Calculated properties

formula & method & remark & E_c(CuGaSe2) - E_c(SiGe) [eV] \\
\hline
tetragonal CuGaSe2(110)/cubic SiGe(110) & HSE06 & not checked against measurements & -0.34 \\